Computed values

| crystal | symmetry | case | method | remark | result |
|---|---|---|---|---|---|
| magnesium metavanadate | No. 12 | neutral oxygen vacancy (2-fold site), 27-atom supercell | PBEsol | - | total spin moment m_s of the cell 2 μ_B |
| NiO | R-3m | Cu substituting for Ni, 1 in 14 | PBEsol+U | - | total spin moment m_s of the cell 1 μ_B; maximum local spin moment 1.630 μ_B |
| silicon(IV) oxide | No. 5 | nitrogen substituting for oxygen (site 5 of 5), dopant: N, 6.25% | PBEsol | - | total spin moment m_s of the cell 1 μ_B; maximum local spin moment 0.501 μ_B |
| alpha-trisilicon tetranitride | No. 159 | boron substituting for silicon (site 2 of 2), 1 in every 12 substituted | PBEsol | doubtful | total spin moment m_s of the cell 0.457 μ_B; maximum local spin moment 0.100 μ_B |
| N-melilite (Y2Si3N4O3) | - | boron substituting for silicon (next to 4 N), 1 in every 12 substituted | PBEsol | - | total spin moment m_s of the cell 0.999 μ_B; maximum local spin moment 0.138 μ_B |
| ilmenite zinc tin trioxide | - | bismuth substituting for tin, 1 in every 8 substituted | PBEsol | doubtful | total spin moment m_s of the cell 0.926 μ_B |
| MoWO6 | No. 99 | neutral molybdenum vacancy, 32-atom supercell | PBE | - | total spin moment m_s of the cell 4 μ_B |
| Ba3Zr2O7 | No. 139 | arsenic substituting for oxygen (site 2 of 3), dopant: As, 14.3% | HSE03 | doubtful | total spin moment m_s of the cell 0.333 μ_B; maximum local spin moment 0.137 μ_B |
| chalcopyrite magnesium silicon nitride | - | neutral nitrogen vacancy, 32-atom supercell | LDA | doubtful: the moment doesn't fit the electron count, so bands are partly filled on this k-mesh | total spin moment m_s of the cell 0.783 μ_B; maximum local spin moment 0.089 μ_B |
| Sr2Ca2Sb2O | Imm2 | neutral Sr vacancy (10-fold site), 35-atom cell | r2SCAN | doubtful: the moment doesn't fit the electron count, so bands are partly filled on this k-mesh | total spin moment m_s of the cell 1 μ_B; maximum local spin moment 0.103 μ_B |
| In5PAs4 | No. 8 | neutral indium vacancy (site 1 of 5), 30-atom supercell | HSEsol | doubtful | total spin moment m_s of the cell 0.007 μ_B; maximum local spin moment 0.007 μ_B |
| In2GaAlN4 | No. 6 | neutral gallium vacancy, 32-atom supercell | PBE+D3(BJ) | - | total spin moment m_s of the cell 3 μ_B; maximum local spin moment 0.578 μ_B |
| Hf2Zr3S10 | - | chlorine substituting for sulfur (site 2 of 5) in a sheet, 1 in every 20 substituted | r2SCAN | doubtful | total spin moment m_s of the cell 0.333 μ_B; maximum local spin moment 0.037 μ_B |
| HfZrSi2O8 | No. 119 | aluminum substituting for silicon (site 2 of 2), 1 in every 6 substituted | PBE | doubtful | total spin moment m_s of the cell 0.000 μ_B; maximum local spin moment 0.000 μ_B |
| In3P2As | No. 25 | neutral arsenic self-interstitial, 24-atom supercell | LDA | doubtful: the moment doesn't fit the electron count, so bands are partly filled on this k-mesh | total spin moment m_s of the cell 0.513 μ_B; maximum local spin moment 0.088 μ_B |
| boron nitride | - | neutral boron vacancy in a sheet, supercell of 32 atoms at an in-plane biaxial strain of +1.6% | PBEsol | - | total spin moment m_s of the cell 3 μ_B; maximum local spin moment 0.405 μ_B |
| MgCd3Zn2Te6 | No. 156 | bismuth substituting for tellurium (site 6 of 6), 1 in every 18 substituted | PBEsol | doubtful: the moment doesn't fit the electron count, so bands are partly filled on this k-mesh | total spin moment m_s of the cell 0.556 μ_B; maximum local spin moment 0.156 μ_B |
| Zn2SSe | No. 115 | manganese substituting for zinc, dopant: Mn, 25% | mBJ | - | total spin moment m_s of the cell 5 μ_B; maximum local spin moment 4.386 μ_B |
| perovskite potassium trifluoromagnesate | No. 221 | neutral magnesium vacancy, 40-atom supercell | LDA | - | total spin moment m_s of the cell 1.995 μ_B; maximum local spin moment 0.245 μ_B |
| SrLaAlO4 | I4mm | Pb substituting for Al, 1 in 5 | RPBE | - | total spin moment m_s of the cell 1 μ_B; maximum local spin moment 0.261 μ_B |
| Ge2SSe3 | No. 5 | gallium substituting for germanium (next to 2 S and 2 Se), 1 in every 12 substituted | PBE | doubtful: the moment doesn't fit the electron count, so bands are partly filled on this k-mesh | total spin moment m_s of the cell 0.751 μ_B; maximum local spin moment 0.141 μ_B |
| 3C-carborundum | - | aluminum substituting for silicon, 1 in every 27 substituted | PBEsol | doubtful: the moment doesn't fit the electron count, so bands are partly filled on this k-mesh | total spin moment m_s of the cell 0.764 μ_B; maximum local spin moment 0.042 μ_B |
| In3GaO6 | No. 146 | lead substituting for gallium, 1 in every 4 substituted | LDA | doubtful | total spin moment m_s of the cell 0.401 μ_B; maximum local spin moment 0.076 μ_B |
| lonsdaleite (C) | P63/mmc | Ga substituting for C, 1 in 72 | r2SCAN | doubtful: the moment doesn't fit the electron count, so bands are partly filled on this k-mesh | total spin moment m_s of the cell 0.556 μ_B; maximum local spin moment 0.048 μ_B |